First-principles data

Task: estimate the HSE06+D3(BJ) result for the Se_I defect (site 3 of 6) in magnesium diiodide (MgI2) (P3m1) (substitution level 1/24).
Answer: theoretical widest gap near the Fermi level 2.810 eV, theoretical gap between filled and empty levels 1.254 eV, net spin moment of the cell 1 μB and largest spin moment on one atom 0.578 μB

Task: estimate the PBEsol result for Ge5S2Se2Te (R3m).
Answer: theoretical smallest direct gap 0.322 eV

Task: estimate the HSEsol result for the (010) surface plane of Cd3HgS3Se (Cm) (4.2 Å thick layer) (remark: doubtful: it includes the strain energy of another functional's geometry).
Answer: surface energy 0.29 J/m2

Q: What does r2SCAN give for the (110) surface plane of Ti2CrRh (P4/mmm) (6.4 Å thick layer)?
A: The density of states within about 0.2 eV of the Fermi level is 0.774 states/eV per atom, the spin polarisation near the Fermi level is -51.21 % and the largest spin moment on one atom is 3.151 μB.